DFT results

Calculations on a (011) slab of Mn4Fe3In2 [P-1] with r2SCAN yield a surface energy of 1.37 J/m2. Calculations on the (20-1) surface of WGeAs [C2/m] with r2SCAN yield a work function of 4.76 eV. Calculations on chlorine at an interstitial site (Cl_i) in V2SiO7 [Pa-3] with r2SCAN yield a binding energy of one added Cl atom of -2.10 eV, a volume that one added Cl atom takes up of 7.0 Å³ and a change of the cell's net moment with one Cl atom added of 1 μB. With the study of a defect (r2SCAN, against HSE06's band edges), we obtain for a nickel-for-copper substitution (Ni_Cu) in Cu6TaVS8 [P-4m2] a defect's formation energy in mid-gap, under the growth that favours it of 0.25 eV. With r2SCAN, we obtain for Y6Bi17HfO36 [P1] (remark: the magnetic order is undecided) a magnetic moment of 0.02 μB/atom. Calculations on Sc4SbTe4 [C2/m] with r2SCAN+rVV10 yield a density of 5.42 g/cm³, an energy above competing phases of 6 meV/atom, a cohesive energy of 4.65 eV/atom and a states at Fermi level of 0.30 per eV per atom. With r2SCAN+rVV10, we obtain for a (001) slab of Zn2GeTe4 [I-4] a surface energy of 0.51 J/m2. With PBEsol, we obtain for Ti7MoN8 [Fm-3m] a magnetic moment of 0.00 μB/atom. With PBEsol, we obtain for ordered In0.5Ga0.5Te [I4/mcm] a density of 6.41 g/cm³, an energy above competing phases of 35 meV/atom and a states at Fermi level of 0.10 per eV per atom. With r2SCAN+rVV10, we obtain for NbIn [I4/mmm] a bulk modulus of 110 GPa. With HSE06, as a correction to r2SCAN, we obtain for a (100) slab of orthorhombic praseodymium scandate (remark: 4f levels left out) an electron affinity by HSE06 of 0.94 eV and an ionisation energy by HSE06 of 7.05 eV. With PBEsol, we obtain for hydrogen at an interstitial site (H_i) in hexagonal niobium disilicide a binding energy of one added H atom of -0.58 eV, a volume that one added H atom takes up of 2.4 Å³ and a change of the cell's net moment with one H atom added of 0.00 μB. With r2SCAN, we obtain for CaGaN [P4/nmm] a shear modulus of 57 GPa and a Young's modulus of 139 GPa. With r2SCAN+rVV10, against HSE06's band edges, we obtain for interstitial F in Bi3SbTe6 [R-3m] a defect's donor level, below the conduction-band bottom of 0.70 eV, a defect's acceptor level, above the valence-band top of 0.02 eV and a defect's deepest level, from the nearer band edge of 0.02 eV. With r2SCAN+rVV10, against HSE06's band edges, we obtain for a gallium-for-carbon substitution (Ga_C) in C6H4B2N2SeCl6 [C2/c] a defect's donor level, below the conduction-band bottom of 1.93 eV and a defect's deepest level, from the nearer band edge of 0.68 eV. Calculations on KLaCr2O8 [P2_1/c] with HSE06 yield a magnetic moment of 0.00 μB/atom.